Simulation summary

1. α-molybdenum diboride, F dopant on a B site (F(B)), 1 in every 16 substituted: PET-MAD-S 1.6 (machine-learned potential) energy of substitution 0.95 eV
2. Mg2SnSiAs4 (space group I-4), (100) surface, 15.0 Å film: MGGAC conduction band minimum below the vacuum level 3.63 eV
3. Ag7Cu2 (space group P-3m1), (10-11) slab, film thickness 9.7 Å: HISS E_vac − E_F 4.12 eV
4. InPd4Sb3 (space group Imm2), (010) surface, 5.6 Å film: r2SCAN+SOC (remark: doubtful) DOS within ~0.2 eV of E_F 0.851 states/eV per atom
5. AgBCdHgSe4 (space group I-4): DFT-r2SCAN E_f -0.29 eV/atom
6. C5Hf2Ti6 (space group Cm), neutral vacant C site (Va(C)) (site 1 of 4), 26 atoms per supercell: SG4 DOS within ~0.4 eV of E_F 0.624 states/eV per atom
7. AuIrNb6 (space group Pm-3): DFT-r2SCAN DOS within ~0.4 eV of E_F 0.870 states/eV per atom, G_H 91.18 GPa, Young's modulus (Voigt–Reuss–Hill average) 239.5 GPa, C11 400.5 GPa, C12 120.6 GPa, C44 67.99 GPa
8. Cu4IrNb (space group F-43m), neutral Cu antisite on the Ir site (Cu(Ir)), 24-atom supercell, elemental reference states: MACE-MPA-0 (machine-learned potential) E_f 0.99 eV
9. AsIrTe, (010) surface slab, thickness ≈ 12 Å, Se substituted for the outermost Te: optB88-vdW ionization potential 5.49 eV
10. CdGeNa2O4 (space group I-4), (1 0 0) slab, film thickness 10.3 Å: DFT-HSE06 (remark: doubtful: it includes the strain energy of another functional's geometry) γ_surf 0.88 J/m^2
11. CsTiTeSe (space group Cc): SCAN+rVV10 (remark: doubtful) electron band mass 1.76 m₀
12. Al2AsGa4Sb5 (space group P3m1), Bi dopant on a Sb site (Bi(Sb)) (site 3 of 5), 1 in every 20 substituted: DFT (LDA) (remark: doubtful: it includes the strain energy of another functional's geometry) energy of substitution 0.47 eV